compound & symmetry & method & remark & magnetic moment [μB/atom] \\
\hline
GdLuFe4 & R-3m & r2SCAN & - & 0.07 \\
CoSnBr5F & P2_1 & r2SCAN+U & the magnetic order is undecided & 0.00 \\
La3ZrSb5 & P6_3/mcm & PBE & - & 0.00 \\
Ni3Sn-type ZrNi3 & - & PBE & - & 0.00 \\
Ca4Mg4Co3H19 & R3 & r2SCAN & - & 0.00 \\
Yb3Mg3Al2Sn & P-62m & r2SCAN & - & 0.00 \\
TiNiAs & Pnma & PBEsol & - & 0.00 \\
(SCl3)(BCl4) & R3m & r2SCAN+rVV10 & - & 0.00 \\
VBr4 & Cmmm & r2SCAN+rVV10 & - & 0.20 \\
Tl3Cu2O4Br & P4/mmm & r2SCAN+rVV10 & - & 0.00 \\
Li2PtP & P6_3/mmc & r2SCAN & - & 0.00 \\
L12 LaPb3 & Pm-3m & r2SCAN & - & 0.00 \\
BaAg2CuV2O8 & P-1 & r2SCAN & the magnetic order is undecided & 0.00 \\
Zn2SeS & P6_3mc & r2SCAN & - & 0.00 \\
CaMnF6 & R-3 & r2SCAN & - & 0.38 \\
LuHf3Ti2 & P-62m & r2SCAN & - & 0.00 \\